Within RPBE//r²SCAN+rVV10, the reaction Si3H8(g) → Si2H5* + SiH3* (dissociative adsorption) at two neighbouring top atoms (bare Si and bare Si) on H-terminated Si(111) except at the reaction site (1.15 nm² supercell) (remark: r2SCAN+rVV10 missed its lab check on barriers; a lower path may exist) is found to have an activation barrier (from the adsorbed state) of 0.70 eV, a transition-state energy (relative to the separated reactants) of 0.86 eV, a reverse barrier of 2.79 eV and an overall barrier (largest rise from any state to a later one) of 0.86 eV.
Within RPBE on r²SCAN geometries, vacancy-mediated migration of gallium in TiTaN2 in No. 141 (ordered compound, not a random alloy, X_N–V_N pair (X = migrating atom)) (remark: not checked against measurements; activation energies built on it missed their lab check) is found to have a migration barrier (within the (001) plane) of 2.51 eV, a upper bound on the migration barrier (in all three dimensions) of 2.52 eV and a top of the highest hop in which the guest moves (above the lowest guest-vacancy pair) of 2.42 eV.
gaseous Ni(CH3NC(CH2)NCH3)(Me-amd) (Me-amd: N,N'-dimethylacetamidinate) was studied in PBE0-D3(BJ)//ωB97X-D3(BJ), where its energy of the quartet relative to the doublet equals 13.9 kJ/mol.
Within HSE06, Pb on Zn's site in zinc-blende ZnS in F-43m (net spin 1 μB at charge +1 and 0 μB at charge 0) is found to have a transition level above valence band (+1/0) of 1.14 eV and a transition level below conduction band (+1/0) of 2.24 eV.
Within HSE06, Ge on Ga's site with added H near the interface of Si3N4 on the polar faces of GaN (3.2 Å from the Si3N4/Ga-face GaN(0001) interface (interface 1), on the GaN side) (remark: one site in one model; the passivant doesn't stay bonded at the defect; this method missed its lab check) is found to have a transition level above valence band of GaN (+2/0) of 2.54 eV.
Within RPBE//rev-vdW-DF2, the reaction ZrCp2Cl2(g) + 2 SiH3CH3(g) → ZrSi2(s) + 2 CpH(g) + 2 CH4(g) + 2 HCl(g) (remark: this method missed its lab check, putting depositions too far uphill) is found to have an electronic reaction energy of 2.18 eV, a reaction free energy with each gas at 1 bar (200 °C) of 0.45 eV, a reaction free energy with each gas at 1 bar (300 °C) of 0.08 eV and a reaction free energy with each gas at 1 bar (400 °C) of -0.29 eV.
Within r²SCAN, the S_As–H_i center in zinc-blende GaAs (net magnetization 0 μB (q = +2), 1 μB (q = +1), metastable geometry for q = +1) (remark: one charge is never the lowest (negative U); the pair isn't bound at some charges; from an extrapolated curve; such values missed their lab check) is found to have a relaxation energy (charge +1, from the geometry of charge +2) of 0.30 eV and a Huang Rhys factor (charge +1, from the geometry of charge +2) of 17.
Within r²SCAN on r²SCAN+rVV10 geometries, a C atom (bonded to 2 H, O and C; C-O 1.40 Å, C-C 1.52 Å) of intact adsorbed Ti(OEt)4 on hydroxylated α-Al2O3 (0001) facet with bridge-bonded OH at a surface concentration of 15.3/nm² (at a coverage of 0.73/nm²) is found to have a Bader charge of C (ground state) of 0.56 e, a Bader charge of C (with the core hole, counting its charge) of -0.53 e and an adsorbate's gain of Bader electrons with the core hole (which overstates the charge transfer) of 0.12.
Within rev-vdW-DF2, the reaction Sc(Me-amd)3(g) + 3/2 [AlH(CH3)2]2(g) → Al3Sc(s) + 3 CH3CHNCH3(g) + 3/2 C2H4(g) + 3 HCN(g) + 3 H2(g) + 3 CH4(g) (Me-amd: N,N'-dimethylacetamidinate) (remark: this method missed its lab check, putting depositions too far uphill) is found to have a reaction free energy with each gas at 1 bar (300 °C) of -0.52 eV.
Within r²SCAN, an In atom (bonded to 5 O at 2.05 to 2.39 Å) in amorphous ternary oxide containing indium and zinc in a mole ratio of 5 to 1 (quenched sample no. 3, free of defects) (remark: such values missed their lab check, which had only other elements; a learned potential made the glass) is found to have a quadrupole coupling C_Q of ¹¹⁵In of -326 MHz and a field-gradient asymmetry η of 0.24.
Within PBEsol, one adsorbed Zn atom on an Rh(110) substrate is found to have a distance to the nearest Rh atom (at its lowest site) of 2.51 Å, a height above the clean surface's outermost atom (at its lowest site) of 1.22 Å, a Bader charge (at its lowest site) of 0.29 e and a magnitude of its Hirshfeld spin moment (at its lowest site) of 0.00 μB.
The Lu_Hf–Sn_Hf center in monoclinic HfO2 (charge +1, spin 1, about C1 symmetry, nucleus: Lu with 7 O at 2.19 to 2.38 Å, part of the defect, 2.23 Å from the atom with the most spin) was studied in DD-PBE0 on HSE06 geometries, where its net spin on the atom (in its Voronoi cell) equals 0.009 electrons.
the reaction CHCCHCHCCH2C* + O* → CCH2CCHCHCC* + OH* on the Ir(100) surface was studied in r²SCAN+rVV10//rev-vdW-DF2 (remark: the same calculation in rev-vdW-DF2 missed its lab check), where its activation barrier from the separately adsorbed reactants equals 1.44 eV.
Within optB86b-vdW on r²SCAN geometries, Nb_i migration in HfB2 in No. 191 (remark: not checked against measurements; may not be converged with the cell's size) is found to have a solution energy at the highest saddle (against bulk Nb) of 15.74 eV.
The etch step (*O)3Si(NH2) + HF(g) → (*O)3SiF + NH3(g) (HF replacing NH2) on α-cristobalite SiO2(101) with 4.9 NH2 per nm² (1.63 nm² cell) was studied in r²SCAN+rVV10 (remark: not checked against measurements; the surface is metastable, as it has a lower form), where its adsorption energy before reaction (negative if bound) equals -0.70 eV, its reaction energy (from the separated reactants to the separated products) equals -0.71 eV, its reaction energy (from the separated reactants to the separated products, at the best site found) equals -0.85 eV, its reaction energy (from the separated reactants to the adsorbed products, before desorption) equals -1.08 eV and its desorption energy of the gaseous product equals 0.37 eV.
A C atom (in C2H3O2; bonded to 2 O and C) of reacted acetic acid (split into C2H3O2 (on Zn) and H (on F)) on fluorinated wurtzite ZnO(0001), with 5.6 bridging F per nm² (at a coverage of 0.92/nm²) was studied in r²SCAN on r²SCAN+rVV10 geometries (remark: the slab has an unscreened polarization field; other products may be lower), where its Bader charge of C (ground state) equals 1.63 e.
gaseous Al(OH) (name: hydroxoaluminium) was studied in G0W0@ωB97X-D3(BJ)//ωB97X-D3(BJ), where its binding energy of occupied level 1 (counted from the highest, with levels of like energy grouped) equals 9.0 eV.
Within CCSD(T)//ωB97X-D3(BJ), the gas-phase dissociative ionization e⁻ + AlF3(PMe3) → AlF2(PMe3) + F⁺ + 2 e⁻ (remark: not checked against measurements) is found to have a thermochemical threshold energy at 0 K of 24.47 eV.
A Ga atom (with a share of the trapped electrons; neighbours O at 1.83, 1.88 and 1.93 Å; nearest metal Ga at 2.45 Å; 1.48 Å from the defect) at an O vacancy with one H 2.1 Å away (charge -1; as H on metal; the missing O was bonded to 3 Ga; the metals nearest to the vacant site are Ga at 1.5 Å, Ga at 1.6 Å, Ga at 2.1 Å, Ga at 3.2 Å and Zn at 3.3 Å) in amorphous ternary oxide containing gallium and zinc in a mole ratio of 5 to 1 was studied in LAK ΔSCF on r²SCAN geometries (remark: not checked against measurements; a learned potential made the glass; metals trap two of the electrons; without the cell's charged background, about 0.2 eV higher per unit of positive charge), where its core-level Ga 2p binding-energy shift (relative to its element's mean in the defect-free film) equals -0.57 eV.
Within LC-ωPBE-D3(BJ)/SMD//B3LYP-D4, the aqueous oxidation of the Si-P bond of Si(OH)3-PH2 (a cluster model of phosphorus-doped silicon) by H2O2 (3 additional explicit water molecules, 1 M etchant, stepwise oxidation, alternative to the lowest pathway found) (remark: this method missed its lab check) is found to have a Gibbs energy barrier at 25 °C (largest rise from the reactants or any minimum reached first) of 139.3 kJ/mol.
Within r²SCAN, the O atom (of those within 4 Å) whose 1s level changes most at interstitial H (charge -1) in a-In2O3 (remark: such values missed their lab check; a learned potential made the glass; some sites aren't minima in HSE06; some sites include a lasting rearrangement of the glass; most sites probably have a lower form) is found to have a size of the quadrupole coupling C_Q of ¹⁷O (mean over 28 sites) of 3.16 MHz, a size of the quadrupole coupling C_Q of ¹⁷O (lowest of 28 sites) of 0.93 MHz, a size of the quadrupole coupling C_Q of ¹⁷O (highest of 28 sites) of 4.80 MHz, a scatter (1σ) of the size of the quadrupole coupling C_Q of ¹⁷O (over 28 sites) of 1.09 MHz, a size of the quadrupole coupling C_Q of ¹⁷O (mean over the 10 sites where it's bonded to 3 In) of 4.21 MHz and a size of the quadrupole coupling C_Q of ¹⁷O (mean over the 18 sites where it's bonded to 4 In) of 2.57 MHz.
a supported Mn_4 cluster on θ-TaN(0001) terminated by a complete NH layer at the next N positions (most favorable lying-down configuration) was studied in PBEsol (remark: an idealized termination), where its shortest Mn-Mn distance within the cluster equals 2.28 Å, its shortest distance to a surface N atom equals 1.86 Å, its net Bader charge on the cluster equals 2.40 e, its net Hirshfeld spin moment on the cluster equals 3.5 μB and its adhesion energy against the free cluster frozen in this shape (positive if bound) equals 7.38 eV.
Within r²SCAN ΔSCF on r²SCAN+rVV10 geometries, a Cl atom (in Cl5Si2; bonded to Si; one of 5 alike) of the adsorbed product of the step O-H* + Si2Cl6 → O-Si(SiCl3)Cl2* + HCl (SiCl3 = trichlorosilyl) on (10-10) surface of AlN with one OH group bound to each outermost aluminum atom and one hydrogen atom to each outermost nitrogen atom (at a coverage of 1.08/nm²) (remark: not checked against measurements; the surface is metastable, as it has a lower form; the product may have lower forms) is found to have a core-level Cl 2p3/2 binding-energy shift (relative to Cl bonded to Si in gaseous Si2Cl6) of -1.62 eV, an initial-state part of the Cl 2p3/2 shift (relative to Cl bonded to Si in gaseous Si2Cl6) of -0.61 eV and a final-state (screening) part of the Cl 2p3/2 shift (relative to Cl bonded to Si in gaseous Si2Cl6) of -1.01 eV.
the gas-phase ligand-exchange reaction Al(C2H5)(CH3)2 + Zn(C2H5)2 → Al(C2H5)2(CH3) + Zn(C2H5)(CH3) was studied in ωB97X-D3(BJ), where its Al-C distance (reacting bond in the first reactant) equals 1.96 Å, its Al-C Mayer bond order (reacting bond in the first reactant) equals 1.07, its Hirshfeld charge on the Al in the first reactant equals 0.58 e, its Zn-C distance (reacting bond in the second reactant) equals 1.96 Å, its Zn-C Mayer bond order (reacting bond in the second reactant) equals 0.97 and its Hirshfeld charge on the Zn in the second reactant equals 0.48 e.
F⁻-induced Ge–O bond scission of Ge(OH)3-OH in water (associative pathway, 3 additional explicit waters, etchant concentration 1 mol/L) was studied in r²SCAN-D4/SMD//B3LYP-D4 (remark: this method missed its lab check; the change with temperature is unreliable), where its log10 of the Eyring rate per bond in s⁻¹ (80 °C, 1 mol/L of etchant) equals 3.0.
Within RPBE on rescaled rev-vdW-DF2 geometries, interstitial fluorine just below the Co/Si-terminated (110) surface of CoSi2 (1.2 F nm⁻², minimum-energy site for 2.15 Å ≤ depth ≤ 4.3 Å) (remark: the same calculation in rev-vdW-DF2 missed its lab check on pure metals) is found to have an absorption energy (F taken from gaseous HF minus ½ H2, negative if exothermic) of 2.78 eV and an energy relative to F on the surface of 3.78 eV.
Within RPBE, a threefold-coordinated Ga atom with one dangling bond and three N neighbours, near the interface between SiO2 and the polar faces of GaN (0.7 Å into the GaN from interface 1, the Ga face, (0001), of GaN against SiO2, total charge 0, reaction: among the atoms of Ga-H + H2O, a step that breaks Ga-H and O-H and forms Ga-O, Ga-H and H-H) (remark: one path at one site in one model; not checked against measurements) is found to have an energy of the initial state relative to the neutral passivated site alone and H2O in the gas of -0.71 eV and an energy of the final state relative to the neutral passivated site alone and H2O in the gas of 0.20 eV.
Within HSE06 on r²SCAN geometries, an O atom (bonded to 1 In and 2 Ga; 3.20 Å from the defect) at an O vacancy holding one H (charge -1; as H on metal; the missing O was bonded to 1 In and 2 Ga; nearest metals In at 1.5 Å, Ga at 2.1 Å, Ga at 2.1 Å, In at 3.2 Å and Ga at 3.4 Å) in amorphous ternary oxide containing indium and gallium in a mole ratio of 2 to 1 (remark: such values missed their lab check; a learned potential made the glass; the structure isn't a minimum in HSE06; it may ionize in a larger cell; metals trap two of the electrons, and in HSE06 such forms are almost never as stable as charge +1) is found to have a quadrupole coupling C_Q of ¹⁷O of 5.55 MHz.
Within r²SCAN, substitutional lithium on an molybdenum site in a-Mo2C (unweighted average over sites) (remark: a learned potential made the glass) is found to have a Bader charge of Li of 0.83 e, a Bader volume of Li of 2.8 Å³, a magnetic moment of Li of 0 μB and a distance from Li to its nearest atom of 2.14 Å.
Ba on Zr's site in ZrSiO4 in I41/amd was studied in HSE06 (remark: the host's gap may be too narrow), where its transition level above valence band (0/-1) equals 0.85 eV, its transition level below conduction band (0/-1) equals 5.61 eV, its transition level above valence band (-1/-2) equals 1.18 eV and its transition level below conduction band (-1/-2) equals 5.27 eV.
Within r²SCAN + Boltzmann transport, cubic Laves phase Al2La (remark: this method missed its lab check) is found to have a phonon-limited resistivity at 295 K of 51.3 μΩ cm and a phonon-limited resistivity at 373 K of 65.9 μΩ cm.
Within r²SCAN ΔSCF on r²SCAN+rVV10 geometries, an F atom (bonded to C; F-C 1.36 Å) of intact adsorbed hexafluorobutadiene on bare m-ZrO2(-111) surface (at a coverage of 0.75/nm²) (remark: not checked against measurements; at best metastable, as a reacted form is lower) is found to have a core-level F 1s binding-energy shift (relative to F bonded to C in gaseous C4F6, 1.31 Å from its heavy neighbour) of -3.00 eV, an initial-state part of the F 1s shift (relative to F bonded to C in gaseous C4F6, 1.31 Å from its heavy neighbour) of -1.63 eV and a final-state (screening) part of the F 1s shift (relative to F bonded to C in gaseous C4F6, 1.31 Å from its heavy neighbour) of -1.37 eV.